bixbyite In2O3, defect pair of gallium substituting for indium and an indium monovacancy, charge state -1, at the In site coordinated by 6 O at 2.13–2.23 Å by r2SCAN meta-GGA (remark: such values missed their lab check, which had only other elements) → initial-state In 3d core-level binding energy shift relative to the pristine crystal for an atom 2.7 Å from the defect center -0.59 eV, initial-state In 3d core-level binding energy shift relative to the pristine crystal for an atom 3.0 Å from the defect center -0.56 eV, initial-state In 3d core-level binding energy shift relative to the pristine crystal for an atom 4.3 Å from the defect center -0.30 eV, initial-state In 3d core-level binding energy shift relative to the pristine crystal for an atom 4.4 Å from the defect center -0.68 eV, initial-state In 3d core-level binding energy shift relative to the pristine crystal for an atom 4.6 Å from the defect center -0.68 eV, initial-state In 3d core-level binding energy shift relative to the pristine crystal for an atom 5.1 Å from the defect center -0.17 eV